Simulation summary

crystal, symmetry, case, functional, remark, result
tetragonal Hf₃Ti₄N₇, I4mm, "Zr incorporated on the Ti sublattice (site 4 of 4), Zr doping level: 25%", r2SCAN, -, unit-cell edge length a 3.137 angstrom; lattice parameter c 30.95 angstrom; mean distance between the dopant and its 6 nearest neighbours 2.261 angstrom; relative change in mean atomic volume 3.308 %
monoclinic Zr₄Zn₂In₅, P2/m, "neutral Zn self-interstitial, 33 atoms per supercell", optPBE-vdW, -, electronic DOS in a window of about ±0.4 eV centered on the Fermi energy 0.412 states/eV per atom
trigonal Ta₂WCo₉ (0001) surface, P3̄m1, 6.2 Å thick layer, PBEsol, -, electronic DOS in a window of about ±0.2 eV centered on the Fermi energy 1.183 states/eV per atom; spin polarisation in the vicinity of the Fermi level -55.69 %; maximum spin magnetic moment on a single atom 0.826 Bohr magnetons
orthorhombic PtAl₃ (010) surface, Pnma, 11.5 Å thick layer, HSE12s, doubtful: it includes the strain energy of another functional's geometry, surface energy 1.57 J/m^2
orthorhombic Ti₄NiAl₇ (001) surface, Immm, 6.0 Å thick layer, PBEsol, -, electronic DOS in a window of about ±0.2 eV centered on the Fermi energy 0.919 states/eV per atom
MgMn2P2O8F2, P1, -, LDA, -, maximum spin magnetic moment on a single atom 3.878 Bohr magnetons
monoclinic W₄S₆TeSe, Pm, -, DD-r2SCANH, -, calculated band gap E_g 1.08 eV
MoSi2-type Ti₂Pd, -, "Ge incorporated on the Pd sublattice, 1-in-9 replacement", HSE06, -, energy of substitution 0.28 eV
Mg4Pt2GaGe, P-6m2, -, PBEsol, -, volume per atom 17.5 Å³/atom
Hf2Ta3VC6, C2/m, "(100) surface, 14.1 Å film", r2SCAN+SOC, -, electronic DOS in a window of about ±0.2 eV centered on the Fermi energy 0.358 states/eV per atom
monoclinic Rb₂CaBr₄, C2/m, "S incorporated on the Br sublattice (next to 2 Ca), 1-in-20 replacement", HSE06, -, energy of substitution 2.60 eV
monoclinic ZnC₄H₄O₄, C2, -, HSE06, -, unit-cell edge length a 7.603 angstrom; length of lattice vector b 6.267 angstrom; lattice parameter c 6.429 angstrom
wurtzite-stannite Cu₂ZnSnS₄, -, "O incorporated on the S sublattice (site 3 of 3), 1-in-16 replacement", MACE-MPA-0 (machine-learned potential), -, energy of substitution -0.80 eV
tetragonal Sr₂Zn₃InAl₄, P4̄m2, "neutral Al vacancy (site 1 of 3), 30 atoms per supercell", r2SCAN+SOC, -, electronic DOS in a window of about ±0.4 eV centered on the Fermi energy 0.357 states/eV per atom
rhombohedral Ca₄Au₂Ge (101̄1) surface, R3̄m, 12.9 Å thick layer, optB88-vdW, -, work function 1.91 eV
rhombohedral Ca₂RhPt₃, R3̄m, "Ir incorporated on the Pt sublattice, 1-in-12 replacement", SOGGA, -, electronic DOS in a window of about ±0.4 eV centered on the Fermi energy 0.489 states/eV per atom